Computed values

Task: estimate the r2SCAN+rVV10 shifted to the HSE06 gap result for C24H30Cl2N2O6 (P-1).
Answer: direct-transition absorption onset at α = 1 × 10⁴ cm⁻¹ 4.75 eV, calculated blueshift of the absorption onset from the bandgap 0.04 eV, direct-transition absorption onset at α = 10 × 10⁴ cm⁻¹ 4.77 eV, α_direct at λ = 589 nm 0.00 per μm and ideal solar cell efficiency for a 0.5 μm thick absorber with direct absorption only 0.0 %

Q: What does r²SCAN give for Sc3Mg3IrGe2 (P-62m)?
A: The reflectance at 450 nm is 52 %, the reflectance at 550 nm is 43 %, the reflectance at 633 nm is 43 % and the reflectance at 650 nm is 47 %.

Q: What does r²SCAN give for Na2PbV2O7 (R32)?
A: The cell volume per atom is 18.8 Å³/atom.

Q: What does r²SCAN give for Ti5Ru4Ag (P4/mmm)?
A: The ωp is 3.50 eV, the r.m.s. Fermi speed is 3.72 ×10⁵ m/s, the interconnect figure of merit ρλ is 16.6 ×10⁻¹⁶ Ω m², the smallest principal plasma frequency is 2.46 eV, the highest plasma frequency ωp in any direction is 3.91 eV and the ρλ along the most favorable axis is 13.3 ×10⁻¹⁶ Ω m².

Q: What does r²SCAN give for HfPdPt2 (P4/mmm)?
A: The shear modulus μ is 110 GPa, the elastic modulus is 286 GPa, the Poisson ratio is 0.30, the mass per unit volume is 17.5 g/cc, the bulk modulus of elasticity is 233 GPa and the universal anisotropy index A^U is 0.20.

Task: estimate the r²SCAN result for W2RhPt (P4/mmm).
Answer: g(EF) 0.60 per eV per atom

Q: What does r2SCAN+rVV10 give for Ca2SnSe4 (Cmmm)?
A: The calculated change in the smallest direct energy gap per unit volumetric strain is 0.27 eV and the bulk modulus of elasticity is 39.2 GPa.

Task: estimate the r²SCAN result for HfFe6Ge6 (P6/mmm).
Answer: DOS at the Fermi level (SOC included) 0.23 per eV per atom

Task: estimate the r2SCAN+rVV10 result for Tl3CrSb2Se6 (C2/m).
Answer: distance to the convex hull 20 meV atom⁻¹, crystal binding energy relative to isolated atoms 3.20 eV atom⁻¹, mass per unit volume 7.23 g/cc and formation energy per atom including spin-orbit coupling -0.443 eV atom⁻¹

Task: estimate the r²SCAN result for Sr2MnIr4Ge3 (P-4m2).
Answer: (ρλ)_max (worst transport axis) 28.7 ×10⁻¹⁶ Ω m²

Q: What does r²SCAN give for ScHf2Zr4Ti (P4/mmm)?
A: The imaginary part of the dielectric constant due to interband transitions at 0.5 eV is 64, the imaginary part of the dielectric constant due to interband transitions at 0.75 eV is 47, the imaginary part of the dielectric constant due to interband transitions at 1 eV is 39, the imaginary part of the dielectric constant due to interband transitions at 1.25 eV is 31, the imaginary part of the dielectric constant due to interband transitions at 1.5 eV is 26 and the imaginary part of the dielectric constant due to interband transitions at 2 eV is 16.

Q: What does r2SCAN+rVV10 give for Cs2MgPu2Se6 (C2/m)?
A: The net magnetic moment μ is 0.73 μ_B/atom.